DFT results

1. S1 Se4 Sn2 Te3 Ti2 in #1: SevenNet-l3i5 (machine-learned potential) lowest zone-centre optic mode frequency (negative when imaginary) 20.15 cm^-1